According to DFT-r2SCAN, triclinic ordered Ge₀.₃₁₂₅Si₀.₆₈₇₅ [P1, No. 1] has a mean Bader basin volume (Ge) of 22.9 Å³ and a mean Bader basin volume (Si) of 20.0 Å³.
At the DFT-r2SCAN level, orthorhombic nickel vanadium sulfide (Ni₃V₂S₈) [Pbam, No. 55] shows a mean Bader basin volume (Ni) of 10.7 Å³, a mean Bader basin volume (V) of 8.4 Å³ and a mean Bader basin volume (S) of 22.1 Å³.
At the r2SCAN+rVV10 level, monoclinic Na₂GeO₂(OH)₂·5H₂O [P2₁, No. 4] shows a mean Bader basin volume (Na) of 8.5 Å³, a mean Bader basin volume (Ge) of 8.1 Å³, a mean Bader basin volume (O) of 17.8 Å³ and a mean Bader basin volume (H) of 1.7 Å³.
At the DFT-r2SCAN level, orthorhombic lanthanum silver zinc silicide (La₃Ag₂Zn₂Si₄) [Immm, No. 71] shows a mean Bader basin volume (La) of 22.8 Å³, a mean Bader basin volume (Ag) of 19.3 Å³, a mean Bader basin volume (Zn) of 19.2 Å³ and a mean Bader basin volume (Si) of 22.0 Å³.
According to r2SCAN+U, Sr2La2CuMnO8 [Pmmm] has a mean Bader basin volume (Sr) of 15.5 Å³, a mean Bader basin volume (La) of 18.4 Å³, a mean Bader basin volume (Cu) of 7.3 Å³, a mean Bader basin volume (Mn) of 7.2 Å³ and a mean Bader basin volume (O) of 12.9 Å³.
According to DFT-r2SCAN, Ta4VRu3 [P4/mmm] has a mean Bader basin volume (Ta) of 14.4 Å³, a mean Bader basin volume (V) of 11.5 Å³ and a mean Bader basin volume (Ru) of 18.5 Å³.
At the r2SCAN+rVV10 level, trigonal ordered Sr₀.₅Ca₀.₅AgSb [P3̄m1, No. 164] shows a mean Bader basin volume (Sr) of 20.2 Å³, a mean Bader basin volume (Ca) of 14.6 Å³, a mean Bader basin volume (Ag) of 25.1 Å³ and a mean Bader basin volume (Sb) of 37.2 Å³.
At the r2SCAN+rVV10 level, monoclinic cesium thallium selenide (CsTl₃Se₂) [C2/m, No. 12] shows a mean Bader basin volume (Cs) of 38.0 Å³, a mean Bader basin volume (Tl) of 33.0 Å³ and a mean Bader basin volume (Se) of 35.8 Å³.
According to DFT-r2SCAN, orthorhombic Cu₂AsSe₂S [Cmc2₁, No. 36] has a mean Bader basin volume (Cu) of 14.6 Å³, a mean Bader basin volume (As) of 23.4 Å³, a mean Bader basin volume (Se) of 27.0 Å³ and a mean Bader basin volume (S) of 25.4 Å³.
At the r2SCAN+rVV10 level, Cs2PbZn2Te4 [C2/m] shows a mean Bader basin volume (Cs) of 39.8 Å³, a mean Bader basin volume (Pb) of 26.7 Å³, a mean Bader basin volume (Zn) of 16.8 Å³ and a mean Bader basin volume (Te) of 45.5 Å³.
According to r2SCAN+U, monoclinic BaMo₂O₂(P₂O₇)₂ [P2₁/c, No. 14] has a mean Bader basin volume (Ba) of 25.7 Å³, a mean Bader basin volume (Mo) of 10.0 Å³, a mean Bader basin volume (P) of 2.8 Å³ and a mean Bader basin volume (O) of 15.6 Å³.
At the DFT-r2SCAN level, tetragonal strontium manganese platinum antimonide (Sr₂MnPt₃Sb₄) [P4̄m2, No. 115] shows a mean Bader basin volume (Sr) of 19.4 Å³, a mean Bader basin volume (Mn) of 15.6 Å³, a mean Bader basin volume (Pt) of 26.7 Å³ and a mean Bader basin volume (Sb) of 25.5 Å³.
At the DFT-r2SCAN level, monoclinic intermetallic MgPtGa₆ [C2/m, No. 12] shows a mean Bader basin volume (Mg) of 6.8 Å³, a mean Bader basin volume (Pt) of 26.6 Å³ and a mean Bader basin volume (Ga) of 19.0 Å³.
At the DFT-r2SCAN level, tetragonal intermetallic Hf₂WIn [P4/mmm, No. 123] shows a mean Bader basin volume (Hf) of 15.6 Å³, a mean Bader basin volume (W) of 24.0 Å³ and a mean Bader basin volume (In) of 24.8 Å³.
At the DFT-r2SCAN level, hexagonal gadolinium hydride (GdH₃) [P6₃/mmc, No. 194] shows a mean Bader basin volume (Gd) of 15.8 Å³ and a mean Bader basin volume (H) of 8.1 Å³.
According to r2SCAN+U, monoclinic BaCu(TeO₃)₂ [C2/c, No. 15] has a mean Bader basin volume (Ba) of 26.0 Å³, a mean Bader basin volume (Cu) of 10.9 Å³, a mean Bader basin volume (Te) of 19.4 Å³ and a mean Bader basin volume (O) of 17.0 Å³.
According to DFT-r2SCAN, monoclinic nickel arsenide (Ni₅As) [C2/m, No. 12] has a mean Bader basin volume (Ni) of 10.6 Å³ and a mean Bader basin volume (As) of 13.3 Å³.
At the DFT-r2SCAN level, Ba3Sr2Ag2 [C2/m] shows a mean Bader basin volume (Ba) of 41.7 Å³, a mean Bader basin volume (Sr) of 43.0 Å³ and a mean Bader basin volume (Ag) of 54.2 Å³.
According to r2SCAN+rVV10, rhombohedral lanthanum gallium chloride (La₇GaCl₁₂) [R3̄, No. 148] has a mean Bader basin volume (La) of 23.8 Å³, a mean Bader basin volume (Ga) of 33.5 Å³ and a mean Bader basin volume (Cl) of 33.2 Å³.
At the DFT-r2SCAN level, monoclinic K₄V₂O₅S₂ [C2/m, No. 12] shows a mean Bader basin volume (K) of 20.9 Å³, a mean Bader basin volume (V) of 8.3 Å³, a mean Bader basin volume (O) of 19.3 Å³ and a mean Bader basin volume (S) of 36.3 Å³.
According to DFT-r2SCAN, CdMnCr4Se8 [F-43m] has a mean Bader basin volume (Cd) of 21.3 Å³, a mean Bader basin volume (Mn) of 15.7 Å³, a mean Bader basin volume (Cr) of 10.9 Å³ and a mean Bader basin volume (Se) of 28.6 Å³.
According to DFT-r2SCAN, rhombohedral ZrSn(BO₃)₂ [R3̄, No. 148] has a mean Bader basin volume (Zr) of 10.0 Å³, a mean Bader basin volume (Sn) of 19.6 Å³, a mean Bader basin volume (B) of 1.6 Å³ and a mean Bader basin volume (O) of 14.8 Å³.
At the r2SCAN+U+rVV10 level, monoclinic cesium thallium molybdenum chloride (CsTl₂MoCl₆) [P2₁/c, No. 14] shows a mean Bader basin volume (Cs) of 38.5 Å³, a mean Bader basin volume (Tl) of 31.8 Å³, a mean Bader basin volume (Mo) of 14.1 Å³ and a mean Bader basin volume (Cl) of 31.0 Å³.
According to DFT-r2SCAN, tetragonal intermetallic CuAg₂Au₉ [P4/mmm, No. 123] has a mean Bader basin volume (Cu) of 11.5 Å³, a mean Bader basin volume (Ag) of 15.1 Å³ and a mean Bader basin volume (Au) of 18.0 Å³.
According to DFT-r2SCAN, tetragonal Ba₂AgO₂Cl₂ [I4/mmm, No. 139] has a mean Bader basin volume (Ag) of 15.2 Å³, a mean Bader basin volume (Ba) of 24.2 Å³, a mean Bader basin volume (O) of 13.2 Å³ and a mean Bader basin volume (Cl) of 30.0 Å³.
At the r2SCAN+rVV10 level, orthorhombic ordered KNa₀.₅Li₀.₅Se [Ibam, No. 72] shows a mean Bader basin volume (K) of 23.2 Å³, a mean Bader basin volume (Na) of 9.5 Å³, a mean Bader basin volume (Li) of 4.0 Å³ and a mean Bader basin volume (Se) of 48.5 Å³.
At the DFT-r2SCAN level, monoclinic intermetallic CaLa₂Au₈ [C2/m, No. 12] shows a mean Bader basin volume (Ca) of 14.8 Å³, a mean Bader basin volume (La) of 19.7 Å³ and a mean Bader basin volume (Au) of 24.4 Å³.
At the DFT-r2SCAN level, hexagonal scandium chromium antimonide (Sc₆CrSb₂) [P6̄2m, No. 189] shows a mean Bader basin volume (Sc) of 14.5 Å³, a mean Bader basin volume (Cr) of 38.9 Å³ and a mean Bader basin volume (Sb) of 40.2 Å³.
At the DFT-r2SCAN level, orthorhombic intermetallic ScMgZn₁₀ [Pmmm, No. 47] shows a mean Bader basin volume (Sc) of 12.9 Å³, a mean Bader basin volume (Mg) of 7.5 Å³ and a mean Bader basin volume (Zn) of 16.8 Å³.
According to DFT-r2SCAN, tetragonal intermetallic Pd₉Cu₂Au [P4/mmm, No. 123] has a mean Bader basin volume (Pd) of 15.1 Å³, a mean Bader basin volume (Cu) of 11.2 Å³ and a mean Bader basin volume (Au) of 17.0 Å³.
According to DFT-r2SCAN, orthorhombic lanthanum gallium tin oxide (La₄GaSnO) [Cmcm, No. 63] has a mean Bader basin volume (La) of 26.1 Å³, a mean Bader basin volume (Ga) of 39.3 Å³, a mean Bader basin volume (Sn) of 46.0 Å³ and a mean Bader basin volume (O) of 13.4 Å³.
According to r2SCAN+rVV10, orthorhombic barium aluminum phosphide (Ba₃AlP₃) [Cmce, No. 64] has a mean Bader basin volume (Ba) of 29.2 Å³, a mean Bader basin volume (Al) of 6.5 Å³ and a mean Bader basin volume (P) of 39.3 Å³.